Calculated properties

α-cristobalite SiO2(101) with 4.9 single silanols per nm², reaction O-SiH(NMe2)2* + glycol → O-SiH(NMe2)(OCH2CH2OH)* + HNMe2 (co-reactant's ligand exchange; following O-H* + SiH(NMe2)3 → O-SiH(NMe2)2* + HNMe2; the grafted Si is bonded to one O of the surface), 1.63 nm² cell
functional: rev-vdW-DF2//r2SCAN+rVV10
remark: not checked against measurements
adsorption energy before reaction (negative if bound): -1.01 eV
reaction energy (from the separated reactants to the separated products): -0.51 eV
reaction energy (from the separated reactants to the separated products, at the best site found): -0.86 eV
reaction energy (from the separated reactants to the adsorbed products, before desorption): -1.29 eV
desorption energy of the gaseous product: 0.79 eV